Calculated properties

Crystal & Space group & Case & Functional & Smallest eigenvalue of the on-site force-constant matrix of As [eV/Å²] & on-site IFC of As (intermediate axis) [eV/Å²] & Largest eigenvalue of the on-site force-constant matrix of As [eV/Å²] \\
\hline
wurtzite BeO & P63mc & As on O's site, neutral, 1 unpaired electron & r2SCAN & 19.0 & 24.1 & 27.3 \\